Calculated properties

the gas-phase dissociative ionization e⁻ + Sn(SH)4 → Sn(SH)3⁺ + SH + 2 e⁻ by ωB97M-V//ωB97X-D3(BJ) (remark: not checked against measurements) -> thermochemical threshold energy at 0 K 10.08 eV
RuO4/Si(100)-(2×1) with OH and H on opposite ends of each dimer and every OH on the same side of the row, molecular adsorption, coverage 0.85 nm⁻² by rev-vdW-DF2//r2SCAN+rVV10 (remark: not checked against measurements; the gap nearly closes, so it's sensitive to the cell and method; at best metastable, as a reacted form is lower in r2SCAN+rVV10; a bond of the surface opens) -> adsorption energy (negative if bound) -2.45 eV